Calculated properties

## Nb3Sn (100) on an YN (100) substrate
r2SCAN+rVV10 with HSE06 band edges results
remark: this method failed a lab check: a barrier's change between two metals on one substrate
electron barrier: -0.21 eV
hole barrier: 1.28 eV

## Pd3Sn (100) on a Ba4As2O (001) substrate
r2SCAN+rVV10 with HSE06 band edges results
remark: this method failed a lab check: a barrier's change between two metals on one substrate
electron barrier: 0.28 eV
hole barrier: 0.86 eV

## tin replacing silicon at the interface between Ti5Si3(10-11) and Si(001), 1.69×10¹⁴ per cm²
HSE results
remark: another sort of site lies lower; an idealized interface; the same calculation in r2SCAN failed its lab check
electron barrier: 0.16 eV
hole barrier: 0.99 eV

## ScAl3 (110) on a Sb2Se3 (100) substrate
r2SCAN+rVV10 with HSE06 band edges results
remark: this method failed a lab check: a barrier's change between two metals on one substrate
electron barrier: 0.34 eV
hole barrier: 1.00 eV

## ScPt/Si (100) Schottky contact
r2SCAN with HSE06 band edges results
remark: this method failed its lab check
electron barrier: 0.28 eV
hole barrier: 0.83 eV

## I-4 Ni3P(100) on P42/mnm GeO2(100)
r2SCAN+rVV10 with HSE06 band edges results
remark: this method failed a lab check: a barrier's change between two metals on one substrate
electron barrier: -0.04 eV
hole barrier: 3.79 eV

## arsenic replacing silicon at the interface between MoSi2(110) and Si(111), 1.95×10¹⁴ per cm²
r²SCAN results
remark: an idealized interface; this method failed its lab check
electron barrier: 0.16 eV
hole barrier: 0.62 eV

## monolayer SnSe2 in contact with TaSe2
r2SCAN+rVV10 with HSE06 band edges results
remark: this method failed a lab check: a barrier's change between two contacts, against spectra
electron barrier: 0.508 eV
hole barrier: 0.927 eV

## IrSi (010) on a KH (110) substrate
r2SCAN+rVV10 with HSE06 band edges results
remark: this method failed a lab check: a barrier's change between two metals on one substrate
electron barrier: 1.13 eV
hole barrier: 3.38 eV

## Ru2B3 on AlN(10-10)
r2SCAN with HSE06 band edges results
remark: this method failed its lab check
electron barrier: 2.77 eV
hole barrier: 2.83 eV

## Co (0001)/C (110) (diamond type)
r2SCAN+rVV10 with HSE06 band edges results
electron barrier: 4.11 eV

## TbAs (100) on a tetragonal HfO2 (001) substrate
r2SCAN+rVV10 with HSE06 band edges results
remark: this method failed a lab check: a barrier's change between two metals on one substrate; 4f levels left out
electron barrier: 1.27 eV
hole barrier: 5.03 eV